DFT results

With DFT-PBEsol, we obtain for MgPd2Ag [Fm-3m] a density of states within about 0.2 eV of the Fermi level of 0.197 states/eV per atom and an energy relative to the P4/mmm structure of 12.70 meV/atom.
Calculations on Cd4Sb2Se [I4/mmm] with BEEF-vdW yield a density of states within about 0.2 eV of the Fermi level of 0.554 states/eV per atom.
With DFT-PBEsol, we obtain for the Nb-Mo-Cu-Al compound NbMoCu3Al3 [Pmm2] (+1.2% uniaxial strain along [001]) a density of states within about 0.2 eV of the Fermi level of 0.572 states/eV per atom.
With OFR2, we obtain for the Ca-Ni-Cd-Ga compound Ca2NiCd3Ga4 [P-4m2] (remark: doubtful) a density of states within about 0.2 eV of the Fermi level of 0.456 states/eV per atom.